DFT results

Task: estimate the HSE06 hybrid DFT result for Sc substituting for Y in CaYRh4Ge4 [P4/mmm] (1 in 4).
Answer: density of states within about 0.4 eV of the Fermi level 0.299 states/eV per atom

Q: What does r2SCAN+SOC give for substitutional silver on the zinc site in ZnLaSi [P6̄m2, No. 187] (1 in 8)?
A: The density of states within about 0.4 eV of the Fermi level is 0.594 states/eV per atom.

Q: What does AM05 give for Sc₅CO₅ [C2/m, No. 12]?
A: The density of states within about 0.4 eV of the Fermi level is 0.182 states/eV per atom.

Q: What does r2SCAN meta-GGA give for substitutional lithium on the niobium site in cubic NbBaO₃ (1 in 8) (remark: doubtful)?
A: The density of states within about 0.4 eV of the Fermi level is 0.205 states/eV per atom.

Task: estimate the DFT (PBEsol) result for a neutral Zn vacancy in YPdZnGe2 [I-4m2] (25-atom cell).
Answer: density of states within about 0.4 eV of the Fermi level 0.278 states/eV per atom

Task: estimate the HSE06 hybrid DFT result for neutral interstitial boron in Cu₉NiPt₂ [Cmmm, No. 65] (24-atom cell).
Answer: density of states within about 0.4 eV of the Fermi level 0.190 states/eV per atom

Q: What does MGGAC give for Nb₂TaZr [P4/mmm, No. 123]?
A: The density of states within about 0.4 eV of the Fermi level is 1.400 states/eV per atom.

Task: estimate the BEEF-vdW result for In substituting for Ir in Hf3Ir2CuAl3 [P31m] (1 in 6).
Answer: density of states within about 0.4 eV of the Fermi level 0.417 states/eV per atom

Task: estimate the DFT-LDA result for a neutral aluminum vacancy defect (site 1 of 2) in AlAg₂ [Cm, No. 8] (36-atom cell).
Answer: density of states within about 0.4 eV of the Fermi level 0.288 states/eV per atom

Task: estimate the DFT (PBEsol) result for a neutral nickel-on-gallium antisite defect in Ga₂Ni₃La₂ [P2₁/m, No. 11] (28-atom cell).
Answer: density of states within about 0.4 eV of the Fermi level 0.699 states/eV per atom

Task: estimate the DFT (PBEsol) result for substitutional iridium on the platinum site (site 4 of 4) in ZnPt₉Ti₂ [P4/mmm, No. 123] (1 in 18).
Answer: density of states within about 0.4 eV of the Fermi level 0.515 states/eV per atom

Q: What does r2SCAN meta-GGA give for a neutral rhodium vacancy defect (site 2 of 2) in Rh₆MnCr [P6̄m2, No. 187] (24-atom cell)?
A: The density of states within about 0.4 eV of the Fermi level is 1.166 states/eV per atom, the spin polarisation near the Fermi level is 35.43 %, the net spin moment of the cell is 14.77 μB and the largest spin moment on one atom is 3.878 μB.

Task: estimate the HSE06 hybrid DFT result for a neutral sulfur vacancy defect in Ti₇As₂S₂ [Imm2, No. 44] (33-atom cell).
Answer: density of states within about 0.4 eV of the Fermi level 0.503 states/eV per atom

Task: estimate the DFT (PBEsol) result for substitutional tellurium on the phosphorus site in Al₄N₃P [P3m1, No. 156] (1 in 4).
Answer: density of states within about 0.4 eV of the Fermi level 0.122 states/eV per atom

Q: What does optB88-vdW give for Nb substituting for Sn in alpha-Sn [Fd-3m] (3.12% Nb)?
A: The density of states within about 0.4 eV of the Fermi level is 0.278 states/eV per atom.

Task: estimate the r2SCAN meta-GGA result for Al₂CoFe [P4/mmm, No. 123] (remark: doubtful).
Answer: density of states within about 0.4 eV of the Fermi level 0.515 states/eV per atom, spin polarisation near the Fermi level -54.77 % and largest spin moment on one atom 1.389 μB

Q: What does BLYP give for a neutral Ca-on-Pd antisite in CaPd4Au8 [C2/m] (26-atom cell)?
A: The density of states within about 0.4 eV of the Fermi level is 0.354 states/eV per atom.

Task: estimate the AM05 result for O substituting for N in Mn7PdN2 [P4/mmm] (1 in 8) (remark: doubtful).
Answer: density of states within about 0.4 eV of the Fermi level 1.006 states/eV per atom, spin polarisation near the Fermi level -17.51 %, net spin moment of the cell 26.48 μB and largest spin moment on one atom 3.155 μB

Task: estimate the r2SCAN meta-GGA result for a neutral C interstitial in BaMgAu [P-6m2] (24-atom cell).
Answer: density of states within about 0.4 eV of the Fermi level 0.618 states/eV per atom

Task: estimate the r2SCAN meta-GGA result for substitutional aluminum on the zinc site in Zn₂Pd₈P [P4/mmm, No. 123] (1 in 8).
Answer: density of states within about 0.4 eV of the Fermi level 0.607 states/eV per atom

Q: What does DFT-LDA give for Sc₄AsP₂Se [P4/mmm, No. 123]?
A: The density of states within about 0.4 eV of the Fermi level is 0.239 states/eV per atom and the energy of mixing from Sc4As3Se and Sc4P3Se in the Pm-3m structure is 5.868 meV/atom.

Q: What does r2SCAN meta-GGA give for substitutional oxygen on the nitrogen site (next to 3 Hf and 3 Zr) in VZr₂Hf₂N₅ [R3̄m, No. 166] (1 in 20)?
A: The density of states within about 0.4 eV of the Fermi level is 0.376 states/eV per atom, the spin polarisation near the Fermi level is 29.02 %, the net spin moment of the cell is 8.76 μB and the largest spin moment on one atom is 1.917 μB.

Q: What does r2SCAN meta-GGA give for Ti2MoBi [P4/mmm]?
A: The density of states within about 0.4 eV of the Fermi level is 0.676 states/eV per atom.

Task: estimate the LAK result for substitutional bromine on the tellurium site (next to 3 Hf) in SnHfSe₂Te₂ [P3m1, No. 156] (1 in 8).
Answer: density of states within about 0.4 eV of the Fermi level 0.266 states/eV per atom

Q: What does r2SCAN meta-GGA give for Hg₃Au₂Y₂ [C2/m, No. 12]?
A: The density of states within about 0.4 eV of the Fermi level is 0.519 states/eV per atom.

Q: What does DFT (PBEsol) give for a neutral cesium vacancy defect in GaCsP [Immm, No. 71] (30-atom cell)?
A: The density of states within about 0.4 eV of the Fermi level is 0.230 states/eV per atom.

Task: estimate the DFT (PBEsol) result for a neutral zinc-on-vanadium antisite defect in Zn₇V [Fm3̄m, No. 225] (32-atom cell).
Answer: density of states within about 0.4 eV of the Fermi level 0.437 states/eV per atom, spin polarisation near the Fermi level 3.04 % and largest spin moment on one atom 0.582 μB

Task: estimate the DFT-LDA result for substitutional niobium on the cobalt site (6-fold site) in Co₇Hf₄Ge₆ [Im3̄m, No. 229] (1 in 14).
Answer: density of states within about 0.4 eV of the Fermi level 0.530 states/eV per atom

Task: estimate the r2SCAN meta-GGA result for CaMg2Pt [Pnma].
Answer: density of states within about 0.4 eV of the Fermi level 0.459 states/eV per atom

Q: What does r2SCAN meta-GGA give for a neutral La vacancy in La2Zn4SnGe3 [P-4m2] (30-atom cell)?
A: The density of states within about 0.4 eV of the Fermi level is 0.222 states/eV per atom.

Q: What does BEEF-vdW give for Pd substituting for Au (4-fold site) in BaAu2GaSi [Cmme] (1 in 12)?
A: The density of states within about 0.4 eV of the Fermi level is 0.524 states/eV per atom.

Task: estimate the DFT (PBEsol) result for a neutral carbon vacancy defect (site 3 of 5) in ordered Ta₀.₅Nb₀.₅C [P1̄, No. 2] (32-atom cell).
Answer: density of states within about 0.4 eV of the Fermi level 0.356 states/eV per atom